- zinc-blende GaAs, point defect Co$_{\mathrm{i}}$: DD-RSH-CAM (remark: a lower state may be missing; spin-orbit coupling matters here, and is left out; less sure for a partly filled d or f shell; a charge may not be stable; this method missed its lab check) E(2+/1+) - E$_{VBM}$ 0.28 eV, E$_{CBM}$ - E(2+/1+) 1.29 eV
- Ti(CH$_{3}$)Cl$_{3}$* + SiI$_{3}$* → Ti(CH$_{3}$)Cl$_{2}$* + SiClI$_{3}$* step on the (111) surface of C54-phase TiSi$_{2}$ with Si termination: rev-vdW-DF2 (remark: this method puts whole depositions too far uphill; a pose that displaces a surface atom is lower) reaction energy E$_{rxn}$, non-interacting separate adsorbates 1.20 eV
- gas-phase electron-impact dissociative ionization AlH$_{2}$(NH$_{2}$) + e⁻ → NH$_{2}$⁺ + AlH$_{2}$ + 2e⁻: ωB97M-V//ωB97X-D3(BJ) (remark: not checked against measurements) reaction threshold energy from thermochemistry at 0 K 15.83 eV
- V_O+H complex in a-InZnO with In:Zn = 1:3, one H–Zn bond (1.67 Å) and one H–In bond (2.00 Å), first O neighbour of H at 2.41 Å, defect in the -1 charge state: r2SCAN (remark: a learned potential made the glass; this method's wavenumbers just missed their lab check) highest-frequency H vibrational mode (harmonic) 1364 cm-1, Bader atomic charge of H -0.44 e
- rhombohedral CaSi$_{2}$ (space group R$\bar{3}$m, no. 166), V_Ca-V_Si divacancy: r2SCAN (remark: this method missed its lab check on diffusion in compounds; a lower path may exist; uses lower magnetic states in which it wasn't relaxed) E$_{m}$ along c 3.05 eV, c-axis diffusion activation energy Q, E$_{f}$ + E$_{m}$, stoichiometric composition at 300 °C 5.21 eV
- LaCl3(10-10), reaction La* + 3 Cl* + 3 CH4(g) → La vacancy + La(CH3)3(g) + 3 HCl(g) at a top La atom (originally bonded to 8 Cl), 1.96 nm² cell: RPBE//r2SCAN+rVV10 (remark: r2SCAN+rVV10 missed its lab check on which materials etch) overall reaction energy per atom removed 10.26 eV
- layer of (001)-oriented m-HfO$_{2}$ with an amorphous SiO$_{2}$ underlayer, O vacancy (charge +2; 0.2 Å into the monoclinic HfO2 from the interface; nearest its centre are O at 1.3 Å, Si at 1.5 Å and O at 1.7 Å) in a stack: PBEsol on HSE06 geometries (remark: atoms' shifts narrowly missed their lab check; one small model of the interface; includes a wider rearrangement of the stack; atoms move off their sites; the defect has rebonded away from its first site; not converged with the cell's size) initial-state Si 2p binding energy shift due to the defect, for a single atom 3.3 Å from the defect centre 0.77 eV, defect-induced initial-state O 1s binding-energy shift for one atom 3.6 Å from the defect center (lower-valued of 2 site types at that distance) 0.45 eV, defect-induced initial-state O 1s binding-energy shift for one atom 3.6 Å from the defect center (higher-valued of 2 site types at that distance) 0.79 eV, defect-induced initial-state O 1s binding-energy shift for one atom 3.7 Å from the defect center (lower-valued of 2 site types at that distance) 0.31 eV, defect-induced initial-state O 1s binding-energy shift for one atom 3.7 Å from the defect center (higher-valued of 2 site types at that distance) 0.83 eV
- amorphous In-Ga-Zn-O (In:Ga:Zn = 5:1:6), Zn atom (neighbours O at 1.94, 1.97, 2.07 and 2.42 Å; H at 1.64 Å; nearest metal Zn at 2.93 Å; 1.64 Å from the defect) at an O vacancy holding one H (charge +1; as H on metal; the missing O was bonded to 1 In and 3 Zn; nearest metals Zn at 1.8 Å, In at 2.1 Å, Zn at 2.4 Å, Zn at 2.4 Å and In at 3.6 Å): LAK on r2SCAN geometries (remark: such values missed their lab check; a learned potential made the glass) ⁶⁷Zn quadrupolar coupling constant C_Q -18.0 MHz, quadrupolar asymmetry 0.15
- V_O in a-In-Ga-Zn-O (In:Ga:Zn = 1:3:2), sample #2, 168 atoms: HSE06 (relaxed in HSE06) + transition-state theory with r2SCAN prefactors (remark: a learned potential made the glass; not checked against measurements) base-10 logarithm of the defect diffusivity in cm²/s at 100 °C in the +2 charge state -27.4, base-10 logarithm of the defect diffusivity in cm²/s at 200 °C in the +2 charge state -21.7, base-10 logarithm of the defect diffusivity in cm²/s at 300 °C in the +2 charge state -18.1, base-10 logarithm of the defect diffusivity in cm²/s at 400 °C in the +2 charge state -15.5
- Sc at the Σ5 (210)[001] symmetric tilt grain boundary in fcc Rh, one solute atom per 0.81 nm²: r2SCAN (remark: only its sign was checked against measurements; the host has moments that may be an artifact) Rice-Wang strengthening energy per solute atom (positive = strengthening, negative = embrittling), solute in its most stable site on either fracture surface -0.31 eV, Δ(2γ_int), solute at its most stable site on either fracture surface -0.06 J m-2
- CH3C(C)(CH3)NH2 adsorbed on Mo(110): optB88-vdW//rev-vdW-DF2 (remark: the same calculation in rev-vdW-DF2 missed its lab check) formation energy taking CH$_{4}$(g), NH$_{3}$(g) and H$_{2}$(g) as reference states 1.66 eV
- amorphous Ga2O3, O atom (of a hydroxyl; neighbours Ga at 1.88 Å (which has 5 O), Ga at 2.08 Å (6 O); H at 0.968 Å; 0.97 Å from the defect) at interstitial H (charge -1; as a hydroxyl; nearest metals Ga at 2.4 Å, Ga at 2.4 Å, Ga at 2.8 Å, Ga at 3.2 Å and Ga at 3.4 Å): r2SCAN ΔSCF (remark: a learned potential made the glass; metals trap two of the electrons, and in HSE06 such forms are almost never as stable as charge +1; includes a lasting rearrangement of the glass; without the cell's charged background, about 0.2 eV higher per unit of positive charge) O 1s binding energy relative to the average for oxygen in the defect-free film 0.87 eV
- (OH + H)/Ge(100)-(2×1) with one pair on every dimer and all pairs oriented alike along the row, band of the Ge-O stretch of O bonded to Ge and Mo (mixed with the skeletal bend at Mo bonded to Cl and three O; one mode per cell) at the reacting site after the step O-H* + MoO2Cl2 → O-MoO2Cl* + HCl, in-plane cell area of 1.3 nm²: r2SCAN+rVV10 (remark: the product may have lower forms) harm. freq. 461 cm-1, harmonic band position after H → D exchange 461 cm-1
- BN (space group F-43m), interstitial Ni, charge +2, 2 unpaired electrons: PBEsol (remark: rough, as a distortion around the defect is nearly unstable) Ni–B bond-stretching stiffness for each of the 4 B atoms closest to Ni 20.0 eV/Å², Ni–N bond-stretching stiffness for each of the 6 N atoms closest to Ni 13.2 eV/Å²
- gas-phase EI fragmentation pathway Co(OAc)$_{2}$ + e⁻ → [Co(OAc)]⁺ + OAc + 2e⁻: B2GP-PLYP-D3(BJ)//ωB97X-D3(BJ) (remark: not checked against measurements) reaction threshold energy from thermochemistry at 0 K 12.13 eV
- wz-AlN with Sc on 33.3% of all cation sites, ordered into alternate cation layers along c, no applied stress or strain, modeled with an Al$_{32}$Sc$_{16}$N$_{48}$ cell: HSE06 ε$_{11}$^S (static, ⊥ c) 9.41, static relative permittivity ε$_{r}$ along c at constant strain 11.28
- low-density non-crystalline InGaZnO$_{4}$ (mass density 5.24 g/cm³), Ga atom (bonded to 4 O at 1.84 to 1.88 Å), sample 2, generated by quenching, no defect introduced: r2SCAN (remark: such values missed their lab check; a learned potential made the glass) nuclear quadrupole coupling constant C_Q of ⁷¹Ga 18.2 MHz, quadrupolar asymmetry 0.74
- SiCl$_{4}$ adsorbed on the clean GaP(110) surface, 0.80 intact molecules per nm²: rev-vdW-DF2//r2SCAN+rVV10 (remark: the same calculation in r2SCAN+rVV10 missed its lab check; at best metastable, as a reacted form is lower in r2SCAN+rVV10) adsorbate binding energy E$_{b}$ (more negative = stronger binding) -0.44 eV
- tetragonal YNi$_{2}$P$_{2}$ (space group I4/mmm, no. 139), DFT-r2SCAN optimised crystal structure: PBEsol areal ballistic conductance for transport normal to the (001) plane 0.533 ×10¹⁵ S/m², areal ballistic conductance for transport normal to the (100) plane 0.460 ×10¹⁵ S/m², areal ballistic conductance for transport normal to the (110) plane 0.456 ×10¹⁵ S/m², areal ballistic conductance for transport normal to the (101) plane 0.484 ×10¹⁵ S/m², areal ballistic conductance for transport normal to the (111) plane 0.469 ×10¹⁵ S/m²
- the reaction 1/5 Mo3Si(s) + MoBr4(g) → 8/5 MoBr2(s) + 1/5 SiBr4(g): r2SCAN+rVV10//rev-vdW-DF2 (remark: this method missed its lab check, putting depositions too far uphill) ΔE$_{elec}$ of reaction -2.16 eV, thermodynamic driving force as ΔG of reaction at 200 °C, each gas at 1 bar -1.15 eV, thermodynamic driving force as ΔG of reaction at 300 °C, each gas at 1 bar -0.96 eV, thermodynamic driving force as ΔG of reaction at 400 °C, each gas at 1 bar -0.76 eV
- gas-phase reaction CoBr3 → CoBr2 + Br: ωB97M(2)//PBE0-D3(BJ) DH_298 (bond dissociation enthalpy) 148.6 kJ/mol
- CH$_{3}$CC_ad → CH$_{2}$CC_ad + H_ad on RhSi(011) (MnP-type, Si-terminated, axes b < a < c): rev-vdW-DF2 (remark: this method missed its lab check) activation energy (E$_{a}$) relative to the adsorbed reactant state 1.78 eV
- an extra La atom in hydrogenated amorphous silicon nitride (SiN:H) with 20% H, charge 0, mean over cells' lowest sites: r2SCAN (remark: the glass is a bond-switching model; charge or spin leaves the guest in some cells; the guest binds to a flaw of the glass in some cells) QTAIM charge of La 1.70 e, total spin moment of the cell 1 Bohr magnetons
- H/Si(001)-(2×1), H-covered everywhere but the reaction site, reaction CH3* + H* → CH4(g) (recombinative desorption) at neighbouring atoms of two dimers in one row (Si-CH3 and Ge-H), A = 2.36 nm² per surface cell: r2SCAN+rVV10 R(C-H) in the transition-state geometry, new bond 1.36 angstrom, d(Si–C) at the TS (bond cleaved) 2.12 angstrom, d(Ge–H) at the TS (bond cleaved) 1.98 angstrom, lower bound on the imaginary mode frequency at the first-order saddle point 1174 cm-1